Computed values

Q: What does GGA-PBEsol give for Zr substituting for Hf (site 4 of 4) in Hf4TiV2N7 in R3m (8.33% Zr) (remark: doubtful)?
A: The a is 3.099 Å, the lattice parameter c is 52.14 Å, the doped-site bond distance d_avg, averaged over the 6 nearest neighbours is 2.253 Å and the change in average atomic volume is 0.370 %.